Computed values

## La6NiPt2 (P21/c)
DFT (r2SCAN) results
EFG Vzz (Ni): 5.75 ×10²¹ V/m²
Ni-site field-gradient asymmetry parameter: 0.15
magnitude of CQ(Ni): 22.5 MHz
frequency of the uppermost Ni NQR line: 11.3 MHz

## Mn3Fe3Te2O16 (P1)
r2SCAN+U shifted to the HSE06 gap results
principal refractive index at 589 nm (axis inclined 6° to c): 2.23
RI at 589 nm (along a): 2.37
n(589 nm, E nearly ⊥ ac): 2.40

## AgCu2Pt9 (P4/mmm)
DFT (r2SCAN) results
interband contribution to ε2 at 3 eV: 9.7
interband contribution to ε2 at 5 eV: 4.4

## C16H8F4I2N4 (P-1)
r2SCAN+rVV10 results
ratio of bulk modulus to shear modulus: 2.05
longitudinal sound velocity: 3.32 km/s
transverse sound velocity: 1.81 km/s
average sound speed v_avg: 2.01 km/s
θ_Debye: 261 K
κph,min: 0.73 W m⁻¹ K⁻¹

## ScPtIn (P-62m)
DFT (r2SCAN) results
interband contribution to ε2 at 0.5 eV: 25
interband contribution to ε2 at 0.75 eV: 24
interband contribution to ε2 at 1 eV: 21
interband contribution to ε2 at 1.25 eV: 24
interband contribution to ε2 at 1.5 eV: 17
interband contribution to ε2 at 2 eV: 25

## ZrNi6Al6 (Immm)
DFT (r2SCAN) results
EFG Vzz (Zr): -4.36 ×10²¹ V/m²
Zr-site field-gradient asymmetry parameter: 0.11
magnitude of CQ(Zr): 18.6 MHz
frequency of the uppermost Zr NQR line: 5.56 MHz

## rubidium tetrachlorochromate(II) (Cmce)
r2SCAN+U+rVV10 shifted to the HSE06 gap results
RI at 589 nm (along a): 1.68
nb(589 nm): 1.98
refractive index along the c axis at 589 nm: 1.98

## AgAsLi2O4 (I-42m)
DFT (r2SCAN) results
EFG Vzz (Li): 0.14 ×10²¹ V/m²
Li-site field-gradient asymmetry parameter: 0.00
magnitude of CQ(Li): 0.135 MHz
frequency of the uppermost Li NQR line: 0.067 MHz
EFG Vzz (Ag): 7.68 ×10²¹ V/m²
Ag-site field-gradient asymmetry parameter: 0.00